Computed values

LAK on r²SCAN geometries gives V-doped Si3Ge (P-4m2, 6.25% of Ge sites substituted, 7.5×10²⁰ cm⁻³) (chemically ordered alloy, periodic neutral impurities, r2SCAN lattice of the undoped host, spin-orbit coupling neglected) (remark: not checked against measurements) a mean position of the majority-spin V d level within the valence band, referenced to E_v of -0.63 eV, a bottom of the majority-spin V d level in the valence band (above the valence band edge) of -1.33 eV, a maximum energy of the majority-spin V d level in the valence band, relative to the valence band maximum of -0.20 eV, a filling of the majority-spin V d level in the valence band of 100 % and a share on V of the majority-spin V d level in the valence band of 53 %.